Crystal, Symmetry, Case, Functional, Remark, Highest zone-center phonon [cm-1]
BaMgPd2Cd2, #164, lattice fixed to that of BaMgPd2Zn2, HSE, without LO-TO splitting, 242